Computed values

S4 Ti1 Zr1 (P-3m1), +3% biaxial strain in the (0001) plane
functional: SevenNet-0+D3(BJ) (machine-learned potential)
elastic strain energy: 16.25 meV per atom
mean in-plane stress σ_∥ (positive = tensile): 4.245 GPa

Li2 Nb1 O6 Ta1 (C2), -0.75% biaxial strain in the (001) plane
functional: DFT (LDA)
elastic strain energy: 1.164 meV per atom
mean in-plane stress σ_∥ (positive = tensile): -2.256 GPa

trigonal Te (P3_121), +1.2% biaxial strain in the (0001) plane
functional: PET-OMAD-S+D3(BJ) (machine-learned potential)
remark: doubtful: it relaxed to a cell whose proportions differ from the given one's by over 8%
elastic strain energy: 0.003 meV per atom
mean in-plane stress σ_∥ (positive = tensile): -0.007 GPa

PdAu (R-3m), -0.5% biaxial strain in the (10-10) plane
functional: EAM (force field)
elastic strain energy: 0.449 meV per atom
mean in-plane stress σ_∥ (positive = tensile): -0.903 GPa

Mn1 Nb1 Ta1 V3 (R3m), +1% biaxial strain in the (0001) plane
functional: PET-MAD-S 1.6 (machine-learned potential)
elastic strain energy: 2.759 meV per atom
mean in-plane stress σ_∥ (positive = tensile): 3.101 GPa

O2 Si1 (I4/mmm), +1.5% biaxial strain in the (001) plane, other dimensions held
functional: DFT-PBE
elastic strain energy: 6.210 meV per atom
mean in-plane stress σ_∥ (positive = tensile): 3.763 GPa

Fe3Pt4Ni5 (Amm2), +4.5% biaxial strain in the (010) plane, other dimensions held
functional: PET-OMat-S (machine-learned potential)
elastic strain energy: 66.00 meV per atom
mean in-plane stress σ_∥ (positive = tensile): 16.74 GPa

wurtzite MgO, -0.8% uniaxial strain along [1-100]
functional: rigid-ion Morse (force field)
elastic strain energy: 0.170 meV per atom
uniaxial stress (+ tensile, − compressive): -0.562 GPa

La1 Lu1 O3 (P3m1), +1.2% biaxial strain in the (0001) plane
functional: PBE+D3(BJ)
elastic strain energy: 3.262 meV per atom
mean in-plane stress σ_∥ (positive = tensile): 3.055 GPa

ScNbN2O (Cmmm), -1% uniaxial strain along [010]
functional: DFT-PBE
elastic strain energy: 0.815 meV per atom
uniaxial stress (+ tensile, − compressive): -1.483 GPa

hcp Zr, -3.6% biaxial strain in the (0001) plane
functional: PET-MAD-S 1.6 (machine-learned potential)
elastic strain energy: 32.69 meV per atom
mean in-plane stress σ_∥ (positive = tensile): -6.147 GPa

cubic double perovskite Sr2NiMoO6, -2% biaxial strain in the (001) plane
functional: PET-OMat-S (machine-learned potential)
elastic strain energy: 8.239 meV per atom
mean in-plane stress σ_∥ (positive = tensile): -5.383 GPa

Al1 As3 Ga2 (P3m1), +2% uniaxial strain along [11-20]
functional: MACE-MPA-0 (machine-learned potential)
elastic strain energy: 2.628 meV per atom
uniaxial stress (+ tensile, − compressive): 1.766 GPa

Al1 Ga3 O6 (Cm), -2% uniaxial strain along [010]
functional: PET-MAD-S 1.6 (machine-learned potential)
elastic strain energy: 4.029 meV per atom
uniaxial stress (+ tensile, − compressive): -6.241 GPa

h-BN (P63/mmc), +1% uniaxial strain along [11-20]
functional: DFT (LDA)
elastic strain energy: 2.296 meV per atom
uniaxial stress (+ tensile, − compressive): 8.369 GPa

Ge1 O4 Zr1 (Cmmm), +3% uniaxial strain along [100]
functional: PET-OMAD-S (machine-learned potential)
elastic strain energy: 9.958 meV per atom
uniaxial stress (+ tensile, − compressive): 9.432 GPa

Cd1 Pb1 Te2 (R-3m), +0.75% biaxial strain in the (0001) plane
functional: DFT (LDA)
elastic strain energy: 0.656 meV per atom
mean in-plane stress σ_∥ (positive = tensile): 0.530 GPa

Fe3 Mn1 (R-3m), +1% biaxial strain in the (11-20) plane
functional: MEAM (force field)
elastic strain energy: 2.366 meV per atom
mean in-plane stress σ_∥ (positive = tensile): 3.128 GPa

PX-phase PbTiO3, +2% biaxial strain in the (110) plane, other dimensions held
functional: SevenNet-0 (machine-learned potential)
elastic strain energy: 5.464 meV per atom
mean in-plane stress σ_∥ (positive = tensile): 2.655 GPa

Hf2CN (R-3m), +1% biaxial strain in the (0001) plane, other dimensions held
functional: DFT-PBEsol
remark: doubtful
elastic strain energy: 4.747 meV per atom

Ge1 Ni1 Pt1 Si1 (P2_1/m), +3% uniaxial strain along [010]
functional: PET-MAD-S 1.6 (machine-learned potential)
elastic strain energy: 3.955 meV per atom
uniaxial stress (+ tensile, − compressive): 2.934 GPa

Mg1 O2 Zn1 (R-3m), -2% uniaxial strain along [0001]
functional: CHGNet 0.3.0 (machine-learned potential)
elastic strain energy: 2.554 meV per atom
uniaxial stress (+ tensile, − compressive): -4.028 GPa

MoO3, sheet, +2% biaxial strain in its plane
functional: PET-OMat-S (machine-learned potential)
elastic strain energy: 6.087 meV per atom
average in-plane stress (tensile positive): 2.499 N/m

Co1 Fe3 Ni5 Pt3 (Pmm2), +1% biaxial strain in the (001) plane
functional: EAM (force field)
elastic strain energy: 0.785 meV per atom
mean in-plane stress σ_∥ (positive = tensile): 1.087 GPa